Computed values

IrP2 (C2/c), wavelength: 630, thickness: 600, diameter: 10, bias: 0.5, gap: HSE06, bands: semilocal
functional: a photodiode's simulation (drift-diffusion, with HSE06's gap and AMSET on r2SCAN's bands)
photodiode bandwidth: 22.52 GHz
quantum efficiency at 630 nm: 71 %
bandwidth-efficiency product: 16.10 GHz
saturation current density: 5593.0 A/cm²

Bi1 F1 O1 (Pnma)
functional: r2SCAN+D4
net magnetic moment: 0.00 μB per atom

S1 Tl1 (P6_3/mmc)
functional: r2SCAN+rVV10
shear modulus: 14 GPa
Young's modulus: 36 GPa

Ag1 Au1 La2 O6 (C2/m)
functional: r2SCAN
net magnetic moment: 0.00 μB per atom